[r²SCAN] hexagonal HfB2 in #191, point defect Rh_Hf, Δμ_i ≤ 0 and vacancy E_f ≥ 0 as the only bounds on the rich limits, no limits from other compounds (remark: not checked against measurements; may not be converged with the cell's size): solution energy of Rh under Hf-rich conditions, relative to bulk Rh = 4.87 eV, solution energy of Rh under B-rich conditions, relative to bulk Rh = 1.66 eV
[RPBE on r2SCAN geometries] orthorhombic RhSi in #62, point defect In_Si, Δμ_i ≤ 0 and vacancy E_f ≥ 0 as the only bounds on the rich limits, no limits from other compounds (remark: not checked against measurements): solution energy of In under Rh-rich conditions, relative to bulk In = 0.38 eV, solution energy of In under Si-rich conditions, relative to bulk In = 1.96 eV